Formula & Symmetry & Case & Theory & Remark & Result & measured \\
\hline
silicon dioxide & P6322 & - & HSE06+BSE & - & binding energy of the lowest direct exciton 1.347 eV; refractive index at 589 nm with excitons 1.513 & SiO2 (quartz): refractive index = 1.544 (at 589 nm, uniaxial crystal); SiO2 (α-quartz, P3121): exciton binding energy = 0.6 eV (single crystal, approximate, absorption edge minus first exciton peak) \\
Ni2In & Pnma & +1.5% uniaxial strain along [001], other dimensions held & PBEsol & - & density of states within about 0.4 eV of the Fermi level 0.799 states/eV per atom; energy relative to the unstrained cell 2.185 meV/atom; uniaxial stress, positive in tension 3.594 GPa & - \\
Co2NiCu2 & R-3m & - & EAM (force field) & - & bulk modulus 148 GPa & - \\
CuCoRhF6 & P312 & - & PET-OMat-S (machine-learned potential) & - & elastic constant C44 10.81 GPa; Poisson's ratio (Hill average) 0.406; longitudinal speed of sound in a polycrystal 4.011 km/s; transverse speed of sound in a polycrystal 1.593 km/s; elastic Debye temperature 231.7 K & - \\
cubic antiperovskite Ca3GeO & Pm-3m & - & PBEsol & - & formation energy -1.63 eV/atom & - \\
ordered Tl2Cd0.5Hg0.5SiSe4 & P-42m & - & PBEsol & - & transverse speed of sound in a polycrystal 1.272 km/s; elastic Debye temperature 143.1 K & - \\
Fe5CoRh2 & P4/mmm & - & vdW-DF2 & doubtful: it includes the strain energy of another functional's geometry & energy relative to the I4/mmm order -6.672 meV/atom & - \\
silicon carbide & P3m1 & uniaxial [1-100] strain of +2% & PBEsol & - & onset of strong absorption (10 per μm) 4.477 eV; reflectance at 589 nm 23.14 %; refractive index at 589 nm 2.854; extinction coefficient at 589 nm 0.000; refractive index at 193 nm 4.067; extinction coefficient at 193 nm 2.310 & unstrained SiC (trigonal): refractive index = 2.654 (293 K) \\
LaNiRhSn2 & P4/nmm & -4.5% (001) biaxial strain, out-of-plane dimension fixed & PBEsol & - & energy relative to the unstrained cell 74.11 meV/atom; mean in-plane stress, positive in tension -14.28 GPa & - \\
RuNi3 & Pm-3m & - & PBEsol+DMFT & - & largest lasting moment of a d shell in the paramagnet 0.459 μB; largest instantaneous moment of a d shell 1.585 μB; mass enhancement of the quasiparticles 1.642 & - \\
V4Mo3 & I4/mmm & - & PET-OMAD-S (machine-learned potential) & - & bulk modulus 205 GPa & - \\
InYAl2N4 & P3m1 & - & HSE03 & - & theoretical smallest direct gap 2.207 eV & - \\
CrRh5 & Cmmm & - & PBEsol & - & volume 13.3 Å³/atom & - \\
Ag2Tl & Cmcm & - & OFR2 & - & volume 19.9 Å³/atom & - \\
C8H8BrNO2 & P21 & under +2.25% shear between [100] and [010] & HSE06+D3(BJ) & - & theoretical band gap 3.35 eV & - \\
Mn4GaC2As & P-6m2 & pressure: 4.5 GPa & SCAN & - & volume 10.9 Å³/atom & - \\